Calculated properties

Within r2SCAN with spin–orbit coupling, n-type carriers in Ca3As2P in P-62m, No. 189 (remark: The undoped crystal's own electrons and holes change the coefficient by 10 μV/K or more up to 10¹⁹ per cm³ at 300 K, up to 10¹⁹ at 600 K and up to 10²⁰ at 900 K, and the second set's often at heavier doping and lower temperature too. Those values hang on the gap, and on giving electrons and holes the same relaxation time. r2SCAN usually makes a gap too narrow. HSE06 gives these bands a gap of 0.37 eV) is found to have a maximum PF/τ at 300 K of 20 ×10¹⁰ W/(m K² s), a maximum PF/τ at 600 K of 54 ×10¹⁰ W/(m K² s) and a maximum PF/τ at 900 K of 84 ×10¹⁰ W/(m K² s).
Holes in YSc(AsO4)2 in I-4m2 was studied in HSE06 with spin–orbit coupling, where its maximum PF/τ at 300 K equals 24 ×10¹⁰ W/(m K² s), its maximum PF/τ at 600 K equals 49 ×10¹⁰ W/(m K² s) and its maximum PF/τ at 900 K equals 59 ×10¹⁰ W/(m K² s).